Simulation summary

compound, space group, theory, volume [Å³ per atom]
BaZn2Hf2O7, "I4/mmm, #139", DFT (r2SCAN), 12.7
Cs2Ce4Cu4S9, C2/m, DFT (r2SCAN), 24.8
Rb3YNp2Se6, "C2/m, #12", r²SCAN+rVV10, 31.4
Ti3Cu4Al2, P-3m1, DFT (r2SCAN), 13.9
PrPtSn, "Pnma, #62", DFT (r2SCAN), 23.6
V2O3F, "Cmcm, #63", r²SCAN+U, 10.6
BaYPt, P4/nmm, DFT (r2SCAN), 31.4
La8Cu2Al, "C2/m, #12", DFT (r2SCAN), 30.3
Y5Te4S, I4/mmm, r²SCAN+rVV10, 27.4
FeCoB2, Amm2, DFT (r2SCAN), 7.8
Cs3NaMo2S8, "P-3m1, #164", r²SCAN+rVV10, 31.0
FeGaGe, "Fddd, #70", DFT (r2SCAN), 14.6
Cs4TlNp3O12, "I4/mmm, #139", r²SCAN+U, 18.1
LiScNiGe, "F-43m, #216", DFT (r2SCAN), 13.6
Fr3PuO4(OH)2·3H2O, "C2/c, #15", r²SCAN+U, 14.4
double perovskite Ca2AlNbO6, -, DFT (r2SCAN), 11.1
La4Ag3O4S4, "I-42m, #121", DFT (r2SCAN), 19.5
HfOsGe, P-62m, DFT (r2SCAN), 16.3
C20H20N2NiO10, P-1, r²SCAN+rVV10, 8.9
YPt2O4, "I4_1/a, #88", DFT (r2SCAN), 12.0
Sc2MnIn, P4/mmm, DFT (r2SCAN), 20.9
Zn2Ga12Al5, C2/m, DFT (r2SCAN), 17.6
UPd2Al3, "P6/mmm, #191", DFT (r2SCAN), 17.7
TaNi3Pt4, "I4/mmm, #139", DFT (r2SCAN), 13.8
CsGeSbBr6, "P312, #149", r²SCAN+rVV10, 39.9
LaPd2SbAs, "P4/nmm, #129", DFT (r2SCAN), 21.4
ZrTiSn, I4/mmm, DFT (r2SCAN), 21.1
NaAgGa2Cl8, "P-3, #147", r²SCAN+rVV10, 25.9
Ba6As2IBr3, "C2/m, #12", r²SCAN+rVV10, 37.7
Sr2PdCuAs4, "Amm2, #38", DFT (r2SCAN), 21.6
BaNiIO6, "P312, #149", DFT (r2SCAN), 14.6
LiAc2SbO6, "C2/m, #12", DFT (r2SCAN), 13.2